First-principles data

Q: What does r²SCAN give for hexagonal Fr₃Bi (P6₃/mmc)?
A: The mean atomic volume is 62.4 Å³ per atom.

Task: estimate the HSE06 result for tetragonal Sr₂CrTaO₆ (P4/mbm) (ferromagnetic configuration) (remark: doubtful: it includes the strain energy of another functional's geometry).
Answer: formation energy from the elements -2.98 eV/atom

Task: estimate the mBEEF result for MgSc4Al5 (P4/mmm) (+3% biaxial strain in the (001) plane).
Answer: density of electronic states g(E) within roughly 0.2 eV on either side of the Fermi level 0.542 states/eV per atom

Task: estimate the PET-MAD-S 1.6 (machine-learned potential) result for rhombohedral Cd₄Be₃S₆Se (R3m).
Answer: bulk modulus 66 GPa